First-principles data

- AlN, Ti_Al–Zr_Al center, charge 0, spin 1, about Cs symmetry, nucleus: Al with 4 N at 1.88 to 1.92 Å, 3.0 Å from the atom with the most spin: HSE06 (remark: the ground state is unsure) ²⁷Al nuclear quadrupole coupling constant (NQCC) 4.11 MHz, quadrupolar asymmetry parameter η_Q 0.76, local spin population from Voronoi analysis 0.010 electrons, atomic s spin population ρ_s (PAW sphere) 0.002 electrons, PAW-sphere p spin population of the atom 0.002 electrons, atomic d spin population ρ_d (PAW sphere) 0.002 electrons
- θ-Al2O3, N_O–Vac_Al center, charge +1, spin 1/2, on the Al site with 4 O at a mean 1.77 Å and the O site with 3 Al at a mean 1.83 Å, about C1 symmetry, nucleus: Al with 6 O at 1.83 to 2.00 Å, 2.7 Å from the atom with the most spin: r2SCAN on HSE06 geometries ²⁷Al nuclear quadrupole coupling constant (NQCC) 3.53 MHz, local spin population from Voronoi analysis 0.015 electrons